Simulation summary

| formula | space group | experiment | theory | remark | TO phonon at Γ [cm⁻¹] |
|---|---|---|---|---|---|
| rock-salt RbCl | - | zone-centre TO phonon = 124 cm⁻¹ (NaCl structure, 80 K, inelastic neutron scattering) | r2SCANh | - | 117 |
| rock-salt NbC | Fm-3m | zone-centre TO phonon = 17 THz (zone-centre optical mode, TO and LO not distinguished) | OFR2 | - | 521 |
| rock-salt KCl | Fm-3m | zone-centre TO phonon = 142 cm⁻¹ (infrared reflectivity oscillator fit) | SCAN | - | 151 |
| olivine-type LiNiPO₄ | - | - | PBE0 | the highest polar mode's | 1160 |
| c-ZrO₂ | - | zone-centre TO phonon = 354 cm⁻¹ (fluorite) | vdW-DF2 | - | 206 |
| monoclinic KLuW₂O₈ | - | - | RPBE | the highest polar mode's | 884 |
| cubic BaF2 | Fm-3m | zone-centre TO phonon = 184 cm⁻¹ (fluorite, F1u mode, infrared) | vdW-DF3-opt2 | - | 185 |
| Cs₂AgBiBr₆ | No. 225 | - | r2SCAN0 | the highest polar mode's | 136 |
| spinel ZnGa₂O₄ | No. 227 | - | DFT (r2SCAN) | the highest polar mode's | 559 |
| zinc-blende InSb | No. 216 | zone-centre TO phonon = 185 cm⁻¹ (zincblende, k = 0) | rev-vdW-DF2 | - | 168 |
| molybdite (MoO₃) | - | - | DFT (PBEsol) | the highest polar mode's | 1037 |
| stibnite Sb₂S₃ | No. 62 | - | BLYP | it relaxed far from the starting structure; the highest polar mode's | 327 |
| zinc-blende GaN | F-43m | zone-centre TO phonon = 552 cm⁻¹ (zincblende) | r2SCAN+rVV10 | - | 552 |
| K₄Nb₆O₁₇ | No. 33 | - | r2SCAN+rVV10 | the highest polar mode's | 924 |
| rock-salt SrS | - | zone-centre TO phonon = 185 cm⁻¹ | revTPSS | - | 183 |
| orthorhombic YFeO₃ | - | - | hybrid DFT (HSE06) | the highest polar mode's | 556 |